In the lab, undoped KI (B1 (NaCl-type), Fm-3m) shows a band gap of 6.2 eV.
Task: estimate the HSE06@PBE result for substitutional Te on the I site (Te_I) in potassium iodide (KI) in Immm (-2.25% equibiaxial strain parallel to (110), Te doping level 6.25%).
Answer: calculated largest Eg near the Fermi energy 2.854 eV, calculated energy separation between the highest filled and lowest empty states 1.196 eV, total magnetic moment per cell 1 μB and largest atomic spin magnetic moment 0.335 μB

Task: estimate the PBE result for a neutral C vacancy in Nb2C in P-3m1 (27-atom cell).
Answer: mean radial shift ⟨Δr⟩ of the defect's first neighbours (negative if inward) 0.061 Å and maximum host-atom displacement 0.062 Å

Q: What does WC give for a free-standing 2D crystal of CrSiS₃ (remark: not the ground state; doubtful: it includes the strain energy of another functional's geometry)?
A: The E_form is -0.63 eV atom⁻¹.

Q: What does PBEsol give for substitutional O on the P site (O_P) (site 2 of 3) in In₄Ga₂P₃As₃ in P3m1 (substitution level 1/9)?
A: The cell parameter a is 4.105 Å, the unit cell dimension c is 20.11 Å, the mean distance between the dopant and its 4 nearest neighbours is 2.251 Å and the ΔV/V (per-atom volumes) is -2.006 %.